Computed values

1. Y2RhSn (P21/m): r²SCAN mean Bader charge on yttrium atoms 1.60 e, mean Bader charge on rhodium atoms -1.94 e, mean Bader charge on tin atoms -1.26 e
2. PbYCuO3 (Cmcm): r²SCAN mean Bader charge on lead atoms 1.27 e, mean Bader charge on yttrium atoms 2.22 e, mean Bader charge on copper atoms 0.51 e, mean Bader charge on oxygen atoms -1.33 e
3. ScRhPdSn (F$\bar{4}$3m): r²SCAN mean Bader charge on scandium atoms 1.61 e, mean Bader charge on rhodium atoms -1.07 e, mean Bader charge on palladium atoms -0.84 e, mean Bader charge on tin atoms 0.30 e
4. Y$_2$MnGe$_2$ (C2/m): r²SCAN mean Bader charge on yttrium atoms 1.55 e, mean Bader charge on manganese atoms 0.10 e, mean Bader charge on germanium atoms -1.59 e